Relaxed structures from a DFT study of C on O's site next to C on O's site in HfZrO4 (Pc)

They can include metastable forms and reference structures, such as a clean host or a free molecule. Learned potentials proposed many of the starting structures, and made any amorphous part.

A periodic cell (C2Hf24O94Zr24, charge +2), relaxed in HSE06:
144
Lattice="-5.2703 -10.0914 5.0721 -5.2277 5.0457 -10.1443 5.2845 -5.0457 -10.1443" pbc="T T T"
Zr -0.111 -1.179 -17.749
O -1.374 -4.835 -16.467
O -1.363 0.187 -16.469
O -0.673 -2.162 -15.937
Hf -2.421 -6.227 -15.218
Hf 0.214 -3.839 -15.236
Hf -2.421 -1.17 -15.21
O -1.168 -4.845 -13.955
O -3.777 -5.235 -13.909
O -3.8 -0.185 -13.945
O -1.164 0.171 -13.947
O -1.831 -7.258 -13.461
O -4.458 -7.939 -13.372
O -4.5 -2.881 -13.371
O 0.737 -2.879 -13.41
O -1.895 -2.186 -13.405
Zr -2.686 -9.012 -12.848
Zr -0.082 -6.162 -12.791
Zr -5.359 -6.24 -12.663
Zr -2.749 -3.854 -12.651
Zr 2.515 -3.856 -12.674
Zr -0.116 -1.192 -12.672
Zr -2.761 1.172 -12.673
O -1.322 -10.028 -11.489
O -3.97 -10.199 -11.441
O 1.234 -5.251 -11.413
O -1.313 -4.979 -11.378
O 3.863 -4.86 -11.394
O -4.006 -0.213 -11.402
O -1.378 0.173 -11.41
O -4 -5.239 -11.324
O -5.874 -7.244 -10.855
O 1.953 -2.853 -10.872
O -5.934 -2.166 -10.868
O -0.697 -2.208 -10.876
O -3.352 2.173 -10.887
C -1.685 -7.84 -10.766
O -3.278 -2.917 -10.805
C -2.919 -7.966 -10.679
Hf -2.413 -11.279 -10.15
Hf 0.262 -9.069 -10.107
Hf -5.086 -8.951 -10.117
Hf 2.812 -6.222 -10.135
Hf -5.099 -3.825 -10.108
Hf 0.255 -3.839 -10.14
Hf -2.431 -1.167 -10.135
Hf -5.07 1.162 -10.142
Hf -2.49 -5.848 -9.908
O -3.806 -10.267 -8.893
O -1.183 -9.932 -8.866
O 1.439 -5.219 -8.872
O -6.445 -4.866 -8.866
O 4.073 -4.869 -8.873
O -3.811 -0.16 -8.886
O -6.459 0.191 -8.874
O -1.173 0.18 -8.892
O -1.171 -4.746 -8.829
O -3.875 -5.094 -8.75
O 0.68 -7.911 -8.371
O -1.911 -12.274 -8.335
O -4.523 -7.887 -8.349
O -7.159 -7.233 -8.33
O 3.329 -7.218 -8.333
O -4.541 -2.801 -8.314
O 0.75 -2.843 -8.345
O -7.166 -2.18 -8.336
O -1.916 -2.125 -8.301
O -4.55 2.178 -8.335
O -1.933 -7.065 -8.209
Zr -0.147 -11.295 -7.574
Zr -2.763 -8.874 -7.61
Zr 2.483 -8.895 -7.586
Zr -5.414 -6.227 -7.565
Zr -8.034 -3.867 -7.605
Zr 2.497 -3.853 -7.595
Zr -0.122 -1.162 -7.608
Zr -5.408 -1.145 -7.594
Zr -2.763 1.183 -7.617
Zr -0.124 -6.229 -7.544
Zr -2.772 -3.739 -7.473
O -4.007 -10.271 -6.352
O 1.232 -10.274 -6.316
O -1.392 -9.888 -6.326
O -9.301 -5.234 -6.344
O -4.043 -5.207 -6.28
O 1.243 -5.211 -6.316
O -6.671 -4.871 -6.335
O -1.394 -4.843 -6.3
O -4.012 -0.166 -6.331
O -1.375 0.203 -6.338
O -0.702 -12.279 -5.784
O -3.335 -7.896 -5.802
O 1.912 -7.888 -5.806
O -5.971 -7.256 -5.8
O -8.593 -2.872 -5.775
O 1.939 -2.852 -5.784
O -5.965 -2.169 -5.798
O -0.721 -2.19 -5.807
O -3.342 2.211 -5.809
O -0.683 -7.217 -5.743
O -3.354 -2.825 -5.726
Hf 0.174 -13.973 -5.072
Hf -2.425 -11.25 -5.064
Hf -5.057 -8.935 -5.079
Hf -7.707 -6.266 -5.108
Hf -2.449 -6.214 -5.062
Hf -5.097 -3.857 -5.056
Hf 0.186 -3.857 -5.059
Hf -2.413 -1.135 -5.07
Hf 0.189 -8.917 -5.046
O -9.097 -5.281 -3.855
O -6.454 -4.908 -3.85
O -3.808 -10.281 -3.815
O -1.18 -9.917 -3.796
O -3.827 -5.217 -3.781
O -1.205 -4.849 -3.795
O -3.844 -0.185 -3.814
O -1.202 0.181 -3.802
O -1.88 -12.273 -3.257
O -4.534 -7.954 -3.27
O -7.17 -7.236 -3.287
O -1.919 -7.222 -3.255
O 0.697 -2.873 -3.258
O -1.944 -2.166 -3.262
O -4.583 -2.878 -3.228
Zr -2.762 -8.923 -2.528
Zr -5.382 -6.278 -2.546
Zr -0.159 -6.213 -2.548
Zr -2.786 -3.859 -2.532
Zr -0.165 -1.193 -2.524
O -4.018 -10.287 -1.264
O -1.386 -9.916 -1.252
O -1.412 -4.846 -1.254
O -3.986 -5.286 -1.248
O -3.325 -7.929 -0.711
O -5.956 -7.258 -0.71
O -3.528 -2.803 -0.739
O -0.783 -2.215 -0.728
Hf -2.442 -11.266 0.013
Hf -5.064 -8.929 0.004
Hf -2.436 -6.244 0.001
O -3.835 -10.287 1.263
O -3.846 -5.241 1.277
O -4.57 -7.923 1.821

A periodic cell (C2Hf24O94Zr24), relaxed in HSE06:
144
Lattice="-5.2703 -10.0914 5.0721 -5.2277 5.0457 -10.1443 5.2845 -5.0457 -10.1443" pbc="T T T"
Zr -0.112 -1.195 -17.76
O -1.365 -4.842 -16.467
O -1.37 0.165 -16.484
O -0.677 -2.191 -15.935
Hf -2.411 -6.199 -15.195
Hf 0.208 -3.874 -15.209
Hf -2.415 -1.186 -15.205
O -1.16 0.14 -13.96
O -3.79 -5.227 -13.92
O -1.168 -4.863 -13.936
O -3.792 -0.177 -13.941
O -4.544 -7.925 -13.377
O -1.893 -7.214 -13.394
O -4.518 -2.867 -13.389
O 0.708 -2.899 -13.387
O -1.907 -2.189 -13.39
Zr -2.756 -8.914 -12.714
Zr -0.125 -6.222 -12.672
Zr 2.498 -3.845 -12.675
Zr -0.124 -1.198 -12.678
Zr -2.733 1.18 -12.677
Zr -5.377 -6.258 -12.61
Zr -2.764 -3.866 -12.64
O -1.363 -9.899 -11.462
O -3.992 -10.297 -11.437
O -4.023 -5.238 -11.358
O 1.238 -5.23 -11.399
O -1.388 -4.868 -11.389
O 3.846 -4.86 -11.403
O -4 -0.185 -11.395
O -1.369 0.178 -11.401
O -3.317 -7.916 -10.892
O -5.968 -7.283 -10.875
O -0.679 -7.232 -10.864
O 1.928 -2.853 -10.854
O -0.705 -2.199 -10.862
O -3.325 2.224 -10.902
O -3.352 -2.87 -10.827
O -5.952 -2.209 -10.82
Hf -2.424 -11.275 -10.181
Hf -5.052 -8.966 -10.175
Hf 0.208 -8.922 -10.163
Hf -2.416 -6.247 -10.136
Hf 2.82 -6.224 -10.148
Hf 0.199 -3.876 -10.137
Hf -2.429 -1.178 -10.137
Hf -5.043 1.19 -10.146
Hf -5.05 -3.897 -10.035
O -3.815 -10.347 -8.904
O -1.201 -9.896 -8.899
O 1.456 -5.231 -8.875
O -1.143 -4.878 -8.859
O 4.068 -4.874 -8.875
O -3.797 -0.165 -8.876
O -6.431 0.233 -8.883
O -1.171 0.173 -8.869
O -3.714 -5.221 -8.843
O -4.492 -8.045 -8.415
O -7.089 -7.29 -8.37
O -1.956 -12.238 -8.339
O 0.72 -7.911 -8.346
O -1.906 -7.238 -8.325
O 3.34 -7.218 -8.332
O -4.528 -2.853 -8.301
O 0.728 -2.87 -8.338
O -1.896 -2.176 -8.344
O -7.228 -2.025 -8.28
O -4.534 2.177 -8.339
C -6.373 -4.747 -8.14
Zr -0.179 -11.224 -7.595
Zr -2.765 -8.96 -7.638
Zr 2.483 -8.906 -7.602
Zr -0.128 -6.243 -7.594
Zr -2.712 -3.856 -7.591
Zr 2.493 -3.883 -7.611
Zr -8.214 -3.697 -7.611
Zr -0.128 -1.195 -7.591
Zr -5.408 -1.149 -7.601
Zr -2.758 1.214 -7.612
Zr -5.108 -6.406 -7.406
C -6.599 -4.902 -6.811
O -4.006 -10.285 -6.33
O 1.223 -10.269 -6.322
O -1.404 -9.886 -6.288
O -9.35 -5.195 -6.336
O -3.903 -5.195 -6.262
O 1.244 -5.234 -6.325
O -1.356 -4.86 -6.311
O -4.025 -0.174 -6.331
O -1.399 0.187 -6.339
O -3.406 -7.821 -5.909
O -0.729 -12.276 -5.807
O 1.908 -7.909 -5.782
O -0.707 -7.248 -5.769
O 1.909 -2.853 -5.813
O -3.306 -2.825 -5.795
O -5.962 -2.173 -5.778
O -0.701 -2.189 -5.795
O -3.34 2.182 -5.791
O -5.965 -7.295 -5.687
O -8.634 -2.817 -5.712
Hf -7.675 -6.16 -5.178
Hf 0.186 -3.882 -5.06
Hf -5.012 -3.819 -5.078
Hf -2.439 -1.15 -5.066
Hf 0.154 -13.958 -5.05
Hf -2.437 -11.283 -5.043
Hf -5.047 -8.968 -5.032
Hf 0.189 -8.927 -5.03
Hf -2.404 -6.23 -5.042
O -6.453 -4.842 -3.935
O -3.797 -10.269 -3.788
O -9.074 -5.226 -3.841
O -3.813 -5.229 -3.787
O -1.18 -4.877 -3.785
O -3.823 -0.184 -3.8
O -1.204 0.192 -3.807
O -1.184 -9.915 -3.709
O -1.918 -12.284 -3.261
O -7.192 -7.186 -3.283
O -4.544 -2.868 -3.271
O 0.739 -2.837 -3.295
O -1.917 -2.183 -3.27
O -4.514 -7.93 -3.243
O -1.918 -7.243 -3.239
Zr -5.418 -6.226 -2.587
Zr -2.763 -8.924 -2.451
Zr -0.147 -6.245 -2.492
Zr -2.771 -3.87 -2.523
Zr -0.162 -1.175 -2.537
O -4.048 -10.275 -1.267
O -4.038 -5.24 -1.267
O -1.399 -4.865 -1.255
O -1.42 -9.925 -1.043
O -5.996 -7.241 -0.784
O -3.352 -7.902 -0.678
O -3.35 -2.862 -0.732
O -0.732 -2.191 -0.73
Hf -5.113 -8.918 -0.035
Hf -2.461 -6.2 0.014
Hf -2.482 -11.363 0.087
O -3.854 -10.246 1.252
O -3.857 -5.194 1.261
O -4.707 -7.833 1.737

A periodic cell (C2Hf24O94Zr24, charge -2), relaxed in HSE06:
144
Lattice="-5.2703 -10.0914 5.0721 -5.2277 5.0457 -10.1443 5.2845 -5.0457 -10.1443" pbc="T T T"
Zr -0.114 -1.194 -17.745
O -1.381 -4.86 -16.462
O -1.384 0.141 -16.495
O -0.682 -2.187 -15.921
Hf -2.424 -6.23 -15.19
Hf 0.188 -3.869 -15.2
Hf -2.446 -1.145 -15.177
O -1.158 0.229 -13.974
O -3.8 -5.219 -13.91
O -1.184 -4.843 -13.923
O -3.796 -0.141 -13.946
O -4.515 -7.917 -13.412
O -1.897 -7.217 -13.378
O -4.521 -2.85 -13.422
O 0.718 -2.861 -13.391
O -1.908 -2.155 -13.378
Zr -2.747 -8.928 -12.681
Zr -5.381 -6.228 -12.68
Zr -0.14 -6.213 -12.667
Zr 2.477 -3.852 -12.678
Zr -0.152 -1.138 -12.692
Zr -2.659 1.549 -12.692
Zr -2.794 -3.83 -12.61
O -4.013 -10.277 -11.422
O -1.386 -9.893 -11.377
O 1.239 -5.225 -11.397
O -1.392 -4.858 -11.382
O 3.868 -4.859 -11.41
O -4.017 -0.183 -11.372
O -1.353 0.249 -11.425
O -4.048 -5.265 -11.334
O -6.016 -7.322 -10.995
O -3.317 -7.901 -10.874
O 1.936 -2.859 -10.858
O -0.692 -2.162 -10.869
O -0.677 -7.228 -10.842
O -3.339 -2.859 -10.848
O -5.95 -2.261 -10.825
O -3.307 2.179 -10.779
Hf -5.069 -8.912 -10.182
Hf -2.457 -1.146 -10.196
Hf -2.427 -11.274 -10.142
Hf 0.21 -8.925 -10.133
Hf -2.42 -6.228 -10.13
Hf 2.845 -6.219 -10.144
Hf 0.195 -3.855 -10.14
Hf -5.056 1.156 -10.129
Hf -5.183 -4.049 -9.956
O -3.805 -10.302 -8.894
O -1.16 -9.927 -8.87
O 1.469 -5.224 -8.88
O -1.136 -4.868 -8.858
O 4.093 -4.876 -8.882
O -3.807 -0.203 -8.86
O -1.19 0.185 -8.884
C -6.514 -5.382 -8.754
O -3.698 -5.21 -8.808
O -6.428 0.14 -8.849
O -4.488 -7.971 -8.4
O -1.92 -2.165 -8.362
O -1.911 -12.257 -8.317
O 0.727 -7.927 -8.323
O -1.892 -7.239 -8.337
O 3.353 -7.238 -8.347
O -4.552 -2.922 -8.255
O 0.716 -2.865 -8.343
O -7.131 -2.275 -8.324
O -4.562 2.149 -8.307
C -7.163 -6.612 -8.159
Zr -0.103 -11.309 -7.607
Zr -2.738 -8.95 -7.631
Zr 2.498 -8.917 -7.591
Zr -0.126 -6.238 -7.603
Zr -7.999 -4.059 -7.629
Zr 2.501 -3.871 -7.608
Zr -2.727 -3.824 -7.565
Zr -5.397 -1.217 -7.57
Zr -0.169 -1.192 -7.62
Zr -2.781 1.196 -7.609
Zr -5.122 -6.341 -7.428
O -3.995 -10.275 -6.355
O 1.234 -10.279 -6.312
O -1.381 -9.9 -6.333
O 1.232 -5.267 -6.339
O -9.302 -5.223 -6.331
O -1.357 -4.857 -6.305
O -4.031 -0.164 -6.324
O -1.407 0.191 -6.342
O -3.92 -5.149 -6.217
O -6.576 -4.729 -6.194
O -3.369 -7.836 -5.882
O -0.7 -12.282 -5.8
O 1.926 -7.899 -5.786
O -0.712 -7.241 -5.79
O -8.582 -2.854 -5.764
O 1.894 -2.936 -5.814
O -3.336 -2.803 -5.777
O -0.715 -2.187 -5.802
O -3.339 2.186 -5.773
O -5.927 -2.114 -5.705
O -5.898 -7.215 -5.611
Hf 0.213 -13.951 -5.069
Hf -2.43 -11.266 -5.089
Hf -5.062 -8.955 -5.058
Hf 0.196 -8.913 -5.067
Hf -7.649 -6.191 -5.119
Hf -2.454 -1.144 -5.065
Hf -2.416 -6.208 -5.037
Hf 0.194 -3.904 -5.049
Hf -5.063 -3.833 -5.018
O -3.815 -10.27 -3.838
O -1.192 -9.915 -3.824
O -9.065 -5.236 -3.821
O -1.191 -4.867 -3.763
O -3.855 -0.185 -3.795
O -1.269 0.225 -3.809
O -3.809 -5.224 -3.75
O -6.436 -4.855 -3.742
O -1.936 -12.27 -3.295
O -4.543 -7.925 -3.253
O -1.911 -7.228 -3.264
O 0.69 -2.847 -3.259
O -1.932 -2.169 -3.261
O -7.2 -7.2 -3.218
O -4.544 -2.864 -3.197
Zr -0.183 -1.155 -2.561
Zr -2.779 -8.897 -2.549
Zr -5.41 -6.234 -2.521
Zr -0.112 -6.226 -2.472
Zr -2.772 -3.872 -2.489
O -4.072 -10.258 -1.329
O -1.422 -9.904 -1.307
O -4.041 -5.235 -1.232
O -1.412 -4.9 -1.222
O -3.367 -7.92 -0.735
O -5.983 -7.214 -0.708
O -3.336 -2.864 -0.692
O -0.719 -2.206 -0.733
Hf -2.531 -11.267 -0.14
Hf -5.107 -8.919 -0.013
Hf -2.424 -6.296 0.046
O -4.009 -10.289 1.171
O -3.816 -5.24 1.291
O -4.55 -7.924 1.789

A periodic cell (C2Hf24O94Zr24, charge +2), relaxed in DD-r2SCAN (20.5% exact exchange):
144
Lattice="-5.2573 -10.0683 5.0593 -5.2122 5.0342 -10.1186 5.2723 -5.0342 -10.1186" pbc="T T T"
Zr -0.106 -1.18 -17.706
O -1.358 -4.823 -16.428
O -1.347 0.186 -16.43
O -0.663 -2.157 -15.885
Hf -2.41 -6.214 -15.185
Hf 0.217 -3.839 -15.199
Hf -2.411 -1.17 -15.175
O -3.77 -5.233 -13.882
O -1.169 -4.834 -13.922
O -3.792 -0.195 -13.916
O -1.164 0.175 -13.918
O -1.832 -7.239 -13.429
O 0.73 -2.888 -13.368
O -1.894 -2.174 -13.364
O -4.452 -7.935 -13.331
O -4.492 -2.889 -13.331
Zr -2.676 -8.996 -12.818
Zr -0.082 -6.158 -12.757
Zr -5.341 -6.227 -12.635
Zr -2.737 -3.851 -12.623
Zr 2.511 -3.854 -12.645
Zr -0.11 -1.191 -12.644
Zr -2.749 1.163 -12.644
O -1.308 -10.006 -11.461
O -3.949 -10.184 -11.413
O 1.241 -5.246 -11.386
O 3.864 -4.85 -11.368
O -3.984 -0.22 -11.376
O -1.362 0.172 -11.385
O -3.981 -5.231 -11.301
O -1.3 -4.962 -11.349
O -5.852 -7.227 -10.816
O -3.262 -2.92 -10.765
O 1.954 -2.855 -10.834
O -5.911 -2.16 -10.83
O -0.689 -2.201 -10.838
O -3.336 2.159 -10.848
C -1.669 -7.807 -10.749
C -2.895 -7.948 -10.648
Hf -2.404 -11.257 -10.128
Hf 0.262 -9.057 -10.088
Hf -5.07 -8.937 -10.094
Hf 2.807 -6.21 -10.113
Hf -5.084 -3.822 -10.085
Hf 0.257 -3.835 -10.117
Hf -2.422 -1.167 -10.113
Hf -5.055 1.153 -10.12
Hf -2.481 -5.831 -9.886
O -3.8 -10.254 -8.876
O -1.184 -9.908 -8.85
O 1.429 -5.219 -8.855
O 4.057 -4.854 -8.856
O -3.807 -0.172 -8.869
O -6.449 0.195 -8.858
O -1.175 0.183 -8.875
O -6.433 -4.851 -8.849
O -1.173 -4.727 -8.809
O -3.871 -5.093 -8.735
O -1.912 -12.24 -8.306
O -4.515 -7.885 -8.321
O 0.671 -7.908 -8.346
O -7.145 -7.209 -8.301
O 3.315 -7.194 -8.304
O 0.743 -2.851 -8.316
O -4.535 -2.81 -8.283
O -7.153 -2.167 -8.308
O -1.917 -2.112 -8.271
O -4.544 2.157 -8.306
O -1.935 -7.041 -8.18
Zr -0.144 -11.273 -7.559
Zr -2.75 -8.859 -7.594
Zr 2.478 -8.881 -7.572
Zr -8.009 -3.863 -7.589
Zr 2.494 -3.85 -7.579
Zr -0.118 -1.161 -7.592
Zr -5.39 -1.144 -7.58
Zr -2.753 1.174 -7.601
Zr -5.397 -6.215 -7.549
Zr -0.118 -6.216 -7.527
Zr -2.762 -3.736 -7.456
O -3.985 -10.255 -6.338
O 1.238 -10.258 -6.304
O -1.377 -9.866 -6.313
O -9.266 -5.231 -6.329
O -4.022 -5.202 -6.268
O 1.25 -5.206 -6.303
O -6.643 -4.86 -6.322
O -1.379 -4.833 -6.286
O -3.991 -0.175 -6.317
O -1.361 0.202 -6.325
O -0.694 -12.251 -5.759
O -3.32 -7.886 -5.777
O 1.911 -7.877 -5.783
O -5.949 -7.239 -5.775
O -8.565 -2.873 -5.751
O 1.94 -2.854 -5.758
O -5.942 -2.165 -5.776
O -0.714 -2.185 -5.782
O -3.329 2.196 -5.784
O -0.675 -7.201 -5.718
O -3.338 -2.828 -5.699
Hf 0.175 -13.948 -5.062
Hf -2.418 -11.226 -5.055
Hf -5.042 -8.921 -5.07
Hf -7.685 -6.254 -5.098
Hf -2.441 -6.202 -5.053
Hf -2.407 -1.135 -5.06
Hf 0.191 -8.903 -5.037
Hf -5.082 -3.856 -5.048
Hf 0.187 -3.854 -5.049
O -3.803 -10.269 -3.812
O -1.183 -9.891 -3.793
O -9.078 -5.279 -3.849
O -3.821 -5.218 -3.779
O -6.44 -4.897 -3.847
O -1.207 -4.835 -3.791
O -3.839 -0.196 -3.811
O -1.204 0.184 -3.799
O -4.529 -7.953 -3.253
O -7.159 -7.213 -3.271
O -1.882 -12.237 -3.241
O -1.921 -7.199 -3.239
O -4.578 -2.888 -3.213
O 0.689 -2.882 -3.241
O -1.945 -2.154 -3.246
Zr -2.752 -8.908 -2.525
Zr -5.364 -6.268 -2.544
Zr -0.156 -6.202 -2.546
Zr -2.776 -3.855 -2.53
Zr -0.162 -1.192 -2.522
O -3.997 -10.272 -1.263
O -1.374 -9.893 -1.251
O -3.967 -5.281 -1.25
O -1.399 -4.836 -1.255
O -3.311 -7.919 -0.699
O -5.936 -7.242 -0.697
O -3.514 -2.804 -0.729
O -0.776 -2.21 -0.716
Hf -2.434 -11.242 0.01
Hf -5.051 -8.915 0.001
Hf -2.429 -6.232 -0.002
O -3.831 -10.276 1.255
O -3.843 -5.242 1.266
O -4.565 -7.921 1.824

A periodic cell (C2Hf24O94Zr24), relaxed in DD-r2SCAN (20.5% exact exchange):
144
Lattice="-5.2573 -10.0683 5.0593 -5.2122 5.0342 -10.1186 5.2723 -5.0342 -10.1186" pbc="T T T"
Zr -0.106 -1.186 -17.717
O -1.348 -4.821 -16.427
O -1.355 0.172 -16.444
O -0.667 -2.177 -15.883
Hf -2.401 -6.178 -15.159
Hf 0.211 -3.863 -15.172
Hf -2.405 -1.177 -15.169
O -3.785 -5.22 -13.889
O -1.169 -4.839 -13.905
O -3.786 -0.182 -13.91
O -1.162 0.152 -13.929
O -1.893 -7.182 -13.351
O -4.538 -7.915 -13.333
O -4.51 -2.868 -13.346
O 0.702 -2.899 -13.343
O -1.906 -2.169 -13.348
Zr -2.743 -8.89 -12.684
Zr -5.359 -6.237 -12.581
Zr -0.12 -6.203 -12.642
Zr -2.75 -3.855 -12.611
Zr 2.497 -3.833 -12.644
Zr -0.119 -1.189 -12.648
Zr -2.721 1.179 -12.648
O -3.97 -10.273 -11.409
O -1.348 -9.868 -11.434
O 1.247 -5.217 -11.372
O -1.372 -4.848 -11.361
O 3.846 -4.841 -11.375
O -3.977 -0.184 -11.368
O -1.353 0.187 -11.372
O -4 -5.225 -11.331
O -6.619 -4.861 -11.162
O -3.301 -7.897 -10.853
O -3.311 2.219 -10.863
O -5.945 -7.259 -10.838
O -0.67 -7.207 -10.824
O -3.335 -2.862 -10.791
O 1.931 -2.847 -10.815
O -5.929 -2.196 -10.781
O -0.696 -2.185 -10.823
Hf -2.415 -11.243 -10.156
Hf -5.036 -8.943 -10.151
Hf 0.21 -8.9 -10.14
Hf -2.406 -6.226 -10.113
Hf 2.814 -6.204 -10.124
Hf 0.201 -3.865 -10.114
Hf -2.419 -1.168 -10.113
Hf -5.027 1.189 -10.123
Hf -5.029 -3.884 -10.012
O -3.81 -10.327 -8.886
O -1.201 -9.863 -8.882
O 1.447 -5.222 -8.856
O 4.051 -4.852 -8.857
O -3.791 -0.167 -8.858
O -6.419 0.243 -8.866
O -1.172 0.186 -8.851
O -3.707 -5.21 -8.825
O -1.144 -4.856 -8.841
O -4.487 -8.036 -8.385
O -1.957 -12.193 -8.308
O 0.712 -7.901 -8.316
O -7.071 -7.26 -8.341
O -1.907 -7.207 -8.295
O 3.325 -7.187 -8.302
O 0.721 -2.871 -8.308
O -4.515 -2.848 -8.275
O -1.894 -2.155 -8.314
O -4.527 2.165 -8.309
O -7.215 -2.005 -8.248
C -6.356 -4.729 -8.123
Zr -0.175 -11.191 -7.578
Zr -2.754 -8.937 -7.62
Zr 2.48 -8.883 -7.585
Zr -0.123 -6.223 -7.577
Zr 2.49 -3.87 -7.593
Zr -2.7 -3.843 -7.573
Zr -8.191 -3.682 -7.591
Zr -0.122 -1.185 -7.573
Zr -5.388 -1.14 -7.584
Zr -2.747 1.214 -7.595
Zr -5.092 -6.386 -7.393
C -6.572 -4.876 -6.794
O -3.985 -10.261 -6.314
O 1.23 -10.245 -6.307
O -1.391 -9.855 -6.273
O -9.317 -5.18 -6.319
O -3.883 -5.18 -6.251
O 1.251 -5.222 -6.31
O -1.342 -4.842 -6.297
O -4.003 -0.172 -6.317
O -1.385 0.193 -6.324
O -3.392 -7.803 -5.883
O -0.722 -12.239 -5.781
O 1.909 -7.891 -5.757
O -3.293 -2.819 -5.769
O 1.91 -2.846 -5.787
O -5.939 -2.157 -5.752
O -0.694 -2.177 -5.769
O -3.325 2.177 -5.764
O -5.944 -7.266 -5.659
O -0.699 -7.223 -5.744
O -8.607 -2.81 -5.684
Hf -7.657 -6.142 -5.163
Hf -4.998 -3.81 -5.07
Hf -2.431 -1.141 -5.055
Hf 0.153 -13.923 -5.038
Hf -2.429 -11.25 -5.032
Hf -5.032 -8.943 -5.022
Hf 0.191 -8.904 -5.019
Hf -2.396 -6.21 -5.032
Hf 0.188 -3.87 -5.049
O -6.443 -4.818 -3.929
O -3.793 -10.248 -3.781
O -9.057 -5.218 -3.833
O -3.809 -5.22 -3.785
O -1.182 -4.854 -3.78
O -3.818 -0.186 -3.795
O -1.206 0.203 -3.802
O -1.186 -9.88 -3.705
O -7.181 -7.154 -3.266
O -4.539 -2.87 -3.254
O 0.731 -2.839 -3.277
O -1.918 -2.163 -3.253
O -1.919 -12.24 -3.244
O -4.507 -7.919 -3.223
O -1.918 -7.211 -3.222
Zr -5.401 -6.206 -2.583
Zr -0.142 -6.224 -2.489
Zr -2.761 -3.858 -2.52
Zr -0.158 -1.167 -2.531
Zr -2.752 -8.9 -2.445
O -4.025 -10.253 -1.26
O -4.017 -5.229 -1.266
O -1.386 -4.846 -1.254
O -5.976 -7.218 -0.772
O -3.337 -7.884 -0.661
O -3.336 -2.856 -0.72
O -0.725 -2.178 -0.716
Hf -5.098 -8.895 -0.035
Hf -2.452 -6.179 0.013
Hf -2.472 -11.329 0.085
O -3.849 -10.225 1.248
O -3.854 -5.186 1.252
O -4.706 -7.822 1.741
